Calculated properties

Crystal & Space group & System & Functional & Net spin on all the Co atoms [electrons] & Net spin on all the Ge atoms [electrons] & Net spin on all the Si atoms [electrons] \\
\hline
zinc-blende Si0.5Ge0.5 & #216 & Co at an interstitial site, ordered alloy, q = 0, S = 3/2, near-Td & r2SCAN on HSE06 geometries & 1.83 & 0.27 & 0.89 \\